* the Al adatom on Al/Sc-terminated L12 Al3Sc(100), ideal cut, lowest-energy termination: DFT-PBEsol (remark: the same calculation in r2SCAN missed its lab check on pure metals' adatoms) hopping barrier 0.22 eV, effective diffusion barrier, formation energy plus migration barrier, stoichiometric crystal at 300 °C 1.50 eV